## rutile TiO2 with 1 Zn for Ti and 1 O vacancy in 12 formula units, lowest arrangement found, stress-free, space group Pm, the ideal rutile cell's axes a ≤ b
LDA results
remark: not checked against measurements
lattice parameter a: 4.564 Å
lattice parameter b: 4.564 Å
unit-cell dimension c: 2.931 Å
volume per f.u.: 30.52 Å3
largest cell-angle deviation Δθ_max from 90°: 1.1 deg

## AlN, layered hexagonal, buckling suppressed by constraint, Sc dopant on 16.7% of cation sites, in-plane lattice fixed to that of wurtzite (0001) at +1% biaxial strain, one Al40Sc8N48 special quasirandom structure
PBEsol results
remark: not checked against measurements
lattice parameter a: 3.219 Å
cell length c: 4.388 Å

## polar orthorhombic (Pca21) Hf0.5Zr0.5O2 with Sc on 6.25% of the cation sites and compensating vacancies on 1.56% of the O sites, (111) film at -1% biaxial strain, one quasi-random Hf15Zr15Sc2O63 cell
LDA results
remark: not checked against measurements
lattice parameter a: 5.161 Å
lattice constant b: 4.975 Å
cell length c: 5.018 Å

## Al0.75Sc0.25N, layered hexagonal, buckling suppressed by constraint, cation-site dopants Zn (8.33%) and Si (8.33%), fully relaxed, single Al28Sc12Si4Zn4N48 SQS
LDA results
remark: not checked against measurements
lattice parameter a: 3.369 Å
cell length c: 4.226 Å

## Pt3Si (Pnma), lattice parameters ordered b > a > c
r2SCAN results
lattice parameter a: 5.658 Å
lattice parameter b: 7.571 Å
cell length c: 5.543 Å

## anatase-phase TiO2 in which 2 Y and 1 Mo replace Ti atoms in a cell of 8 formula units, relaxed to zero stress, lowest-energy configuration sampled, SG P1, axes as in ideal anatase, a ≤ b
PBEsol results
remark: not checked against measurements; the anatase cell is partly reconstructed
lattice parameter a: 3.716 Å
lattice parameter b: 3.819 Å
unit-cell dimension c: 10.616 Å
volume per f.u.: 37.01 Å3
largest cell-angle deviation Δθ_max from 90°: 10.2 deg

## wurtzite Zn0.67Mg0.33O with Sc on 4.17% of the cation sites and compensating vacancies on 2.08% of the cation sites, stress-free, one quasi-random Zn29Mg16Sc2O48 cell
HSE06 results
remark: not checked against measurements
lattice parameter a: 3.282 Å
cell length c: 5.119 Å

## Dy-doped rutile TiO2 with 2 Dy replacing Ti and 1 O vacancy per 8 formula units, most stable configuration found, fully relaxed cell, orthorhombic Imm2, parent rutile axes with a ≤ b
LDA results
remark: not checked against measurements
lattice parameter a: 4.703 Å
lattice parameter b: 4.703 Å
unit-cell dimension c: 3.107 Å
volume per f.u.: 34.18 Å3
largest cell-angle deviation Δθ_max from 90°: 5.9 deg

## zincblende ZnO with 58.3% Mg cation substitution, fully relaxed, single Mg28Zn20O48 SQS
r²SCAN+rVV10 results
remark: not checked against measurements
lattice parameter a: 4.545 Å

## Pca2_1 Hf0.5Zr0.5O2:Si with 3.12% Si on the cation sublattice and 1.56% uncompensated O vacancies on the O sublattice, fully relaxed, single Zr16Hf15SiO63 SQS
LDA results
remark: not checked against measurements
lattice parameter a: 5.200 Å
lattice constant b: 4.986 Å
cell length c: 5.019 Å

## perovskite-type BaZrO3, relaxed to zero stress, I4/mcm symmetry, referred to the pseudocubic cell with a ≤ b ≤ c
r²SCAN+rVV10 results
remark: its symmetry isn't settled
lattice parameter a: 4.192 Å
lattice parameter b: 4.192 Å
unit-cell dimension c: 4.197 Å
volume per f.u.: 73.77 Å3

## layered hexagonal polymorph of AlN (kept unbuckled) containing 4.17% beryllium in its cation sublattice and 4.17% oxygen in its anion sublattice, fully relaxed, single Al46Be2N46O2 SQS
r²SCAN+rVV10 results
remark: not checked against measurements
lattice parameter a: 3.282 Å
cell length c: 4.123 Å

## AlN, layered hexagonal, buckling suppressed by constraint, Sc dopant on 33.3% of cation sites, fully relaxed, single Al32Sc16N48 SQS
PBEsol results
lattice parameter a: 3.434 Å
cell length c: 4.270 Å

## wurtzite Al0.75Sc0.25N with zirconium substituted on 12.5% of cation sites and a compensating cation-vacancy concentration of 4.17% of cation sites, fully relaxed, single Al28Sc12Zr6N48 SQS
r2SCAN results
remark: not checked against measurements
lattice parameter a: 3.336 Å
cell length c: 4.876 Å

## Be-doped wurtzite ZnO with Be on 50% of cation sites, fully relaxed, single Zn24Be24O48 SQS
r2SCAN results
remark: not checked against measurements
lattice parameter a: 2.967 Å
cell length c: 4.791 Å

## rock salt GaN, stress-free
r²SCAN+rVV10 results
lattice parameter a: 4.209 Å

## polar orthorhombic (Pca21) ZrO2 with uncompensated vacancies on 3.12% of the O sites, stress-free, Zr32O62 cell
PBEsol results
remark: not checked against measurements
lattice parameter a: 5.254 Å
lattice constant b: 5.052 Å
cell length c: 5.050 Å

## hexagonal MgB2
RPBE results
lattice parameter a: 3.0954 Å
cell length c: 3.5601 Å
measured: a = 3.086, c = 3.522 Å (hexagonal)

## Pca2_1 ZrO2:Ca with 3.12% Ca on the cation sublattice and 1.56% compensating plus 1.56% uncompensated V_O on the O sublattice, fully relaxed, single Zr31CaO62 SQS
r²SCAN+rVV10 results
remark: not checked against measurements
lattice parameter a: 5.269 Å
lattice constant b: 5.061 Å
cell length c: 5.097 Å

## Ir2Si (Pnma), cell setting with b < a < c
r2SCAN results
lattice parameter a: 5.283 Å
lattice parameter b: 3.984 Å
cell length c: 7.670 Å

## polar orthorhombic (Pca21) HfO2 with Ca on 3.12% of the cation sites and compensating vacancies on 1.56% of the O sites, (001)-oriented film at +1% biaxial strain, single Hf31CaO63 special quasirandom structure
r2SCAN results
remark: not checked against measurements
lattice parameter a: 5.303 Å
lattice constant b: 5.084 Å
cell length c: 5.049 Å

## GaN, layered hexagonal, buckling suppressed by constraint, La dopant on 33.3% of cation sites, in-plane lattice fixed to that of wurtzite (0001) at +2% biaxial strain, one Ga32La16N48 special quasirandom structure
r2SCAN results
remark: not checked against measurements
lattice parameter a: 3.514 Å
cell length c: 5.682 Å

## zinc- and zirconium-codoped wurtzite AlN, with 8.33% and 8.33% of cation sites occupied, respectively, (0001)-oriented film at -2% biaxial strain, single Al40Zn4Zr4N48 special quasirandom structure
LDA results
remark: not checked against measurements
lattice parameter a: 3.084 Å
cell length c: 5.049 Å

## wurtzite AlN with Gd on 33.3% of the cation sites, (0001) film at +1% biaxial strain, one quasi-random Al32Gd16N48 cell
LDA results
remark: not checked against measurements
lattice parameter a: 3.360 Å
cell length c: 5.121 Å

## zinc blende ZnO with Li on 4.17% of the cation sites and In on 4.17% of the cation sites, stress-free, one quasi-random Zn44Li2In2O48 cell
r²SCAN+rVV10 results
remark: not checked against measurements
lattice parameter a: 4.552 Å

## wurtzite Zn0.67Mg0.33O with zirconium substituted on 4.17% of cation sites and a compensating cation-vacancy concentration of 4.17% of cation sites, fully relaxed, single Zn28Mg16Zr2O48 SQS
r2SCAN results
remark: not checked against measurements
lattice parameter a: 3.296 Å
cell length c: 5.029 Å

## anatase-phase TiO2 in which 1 Sr and 2 Ta replace Ti atoms in a cell of 8 formula units, relaxed to zero stress, lowest-energy configuration sampled, SG P1, axes as in ideal anatase, a ≤ b
r²SCAN+rVV10 results
remark: not checked against measurements
lattice parameter a: 3.778 Å
lattice parameter b: 3.810 Å
unit-cell dimension c: 10.566 Å
volume per f.u.: 38.00 Å3
largest cell-angle deviation Δθ_max from 90°: 1.4 deg

## zincblende Al0.75Sc0.25N with 16.7% Y cation substitution, fully relaxed, single Al28Sc12Y8N48 SQS
r²SCAN+rVV10 results
remark: not checked against measurements
lattice parameter a: 4.632 Å

## perovskite SrGeO3, stress-free, space group I4/mcm, pseudocubic axes a ≤ b ≤ c
PBEsol results
remark: its symmetry isn't settled
lattice parameter a: 3.795 Å
lattice parameter b: 3.795 Å
unit-cell dimension c: 3.829 Å
volume per f.u.: 55.14 Å3

## polar Pca2₁ Hf0.5Zr0.5O2 with cation-site fractions of 3.12% Al and 3.12% Ta, fully relaxed, single Hf15Zr15AlTaO64 SQS
HSE06 results
remark: not checked against measurements
lattice parameter a: 5.258 Å
lattice constant b: 5.027 Å
cell length c: 5.060 Å

## ZnTe (F-43m)
HSE06 (as a correction to r²SCAN forces) results
lattice parameter a: 6.138 Å
measured: a = 6.07 Å (zinc blende)

## polar orthorhombic (Pca21) Hf0.5Zr0.5O2 with Ca on 6.25% of the cation sites and compensating vacancies on 3.12% of the O sites, (001)-oriented film at 0% biaxial strain, single Hf15Zr15Ca2O62 special quasirandom structure
r2SCAN results
remark: not checked against measurements
lattice parameter a: 5.272 Å
lattice constant b: 5.056 Å
cell length c: 5.118 Å